{"compound": "Al7InN8", "space_group": "Cm", "system": "Ni_In, in equilibrium with the phases into which the crystal would decompose", "method": "r2SCAN with HSE06 band edges", "formation energy with Fermi level at valence band top (charge +3) [eV]": 1.25, "formation energy with Fermi level at valence band top (charge +2) [eV]": 0.97, "formation energy with Fermi level at valence band top (charge +1) [eV]": 1.08, "formation energy with Fermi level at valence band top (charge 0) [eV]": 1.78, "formation energy with Fermi level at valence band top (charge -1) [eV]": 4.51, "formation energy with Fermi level at valence band top (charge -2) [eV]": 9.12}
{"compound": "Si2SeS3", "space_group": "Cm", "system": "N_Se", "method": "HSE", "transition level above valence band (0/-1) [eV]": 0.97, "transition level below conduction band (0/-1) [eV]": 2.52}
{"compound": "stannite SnCdCu2Se4", "system": "Al_Sn, in the growth that favours it most", "method": "r2SCAN with HSE06 band edges", "formation energy with Fermi level in mid gap [eV]": 0.41}
{"compound": "β-Ca2SiO4", "method": "r²SCAN", "nearest neighbours (Si–O) [Å]": 1.61, "nearest neighbours (Ca–O) [Å]": 2.23}